Computed values

We ran HSE06 on r2SCAN geometries on an In atom (neighbours O at 2.07, 2.13, 2.14, 2.17 and 2.34 Å; nearest metal Ga at 3.28 Å; 5.01 Å from the defect) at an O vacancy (charge +1; the missing O was bonded to 1 In and 3 Zn; nearest metals Zn at 1.9 Å, Zn at 2.1 Å, In at 2.1 Å, Zn at 2.5 Å and Ga at 3.3 Å) in InGaZnO₄ (amorphous) (remark: not checked against measurements; a learned potential made the glass; it may ionize in a larger cell; this method's Ga and In couplings were 30 to 70% too small in two measured radicals; the isotropic part lacks core polarization; this form is never the stable one in HSE06) and found that its a_iso(¹¹⁵In) is 142 MHz, its A_min(¹¹⁵In) (hyperfine principal value of smallest magnitude) is 139 MHz, its ¹¹⁵In hyperfine interaction along the principal axis of second-strongest coupling is 140 MHz and its principal value of A(¹¹⁵In) with the largest magnitude is 146 MHz.